DFT results

amorphous InGaZnO4 of low density (5.24 g/cm³), O atom (bonded to 1 In, 1 Ga and 1 Zn; 2.51 Å from the defect) at interstitial H (charge -1; as a hydroxyl; nearest metals Ga at 2.6 Å, In at 2.7 Å, In at 2.7 Å, In at 2.9 Å and Zn at 3.0 Å); DFT-r2SCAN (remark: such values missed their lab check; a learned potential made the glass; metals trap two of the electrons, and in HSE06 such forms are almost never as stable as charge +1; includes a lasting rearrangement of the glass); electric quadrupole coupling constant C_Q of the O-17 nucleus: 4.29 MHz; EFG asymmetry parameter η: 0.18
clean Si(001)-2×1, reaction SiH3CH3(g) → SiH2CH3* + H* (dissociative adsorption) at the two atoms of one dimer (bare Si and bare Si), 2.36 nm² cell; HSE06-D3(BJ)//r2SCAN+rVV10 (remark: not checked against measurements); adsorption energy before reaction (negative if bound): -0.73 eV; reaction energy ΔE, separated reactants → product: -2.41 eV
clean W(110) surface, reaction LaCp3 → C15H14La* + H* (by C-H scission; LaCp3 = tris(cyclopentadienyl)lanthanum), cell footprint 1.13 nm²; r2SCAN+rVV10 (remark: crowded by its periodic images); Bader partial charge on the reacting W atom in the transition-state structure: 0.34 e; Bader partial charge on the reacting C atom in the transition-state structure: -0.43 e; Bader partial charge on the reacting H atom in the transition-state structure: -0.15 e
Ge (Fd-3m) with As on 1.85% of the Ge sites (8.1×10²⁰ cm⁻³), periodic array of neutral dopants, at the undoped r2SCAN lattice, no spin-orbit coupling, conduction band edge taken at L; LAK on r2SCAN geometries (remark: not checked against measurements; the sampled k-points may miss some valleys); Fermi energy above the conduction band edge for jellium doping of the pure host to the same electron density: 0.397 eV